Crystal, Space group, Theory, Mean Bader charge (Ba) [e], Mean Bader charge (Cr) [e], Mean Bader charge (Ta) [e], Mean Bader charge (O) [e]
Ba2CrTaO6, P63/mmc, r2SCAN+U, 1.59, 1.83, 2.97, -1.33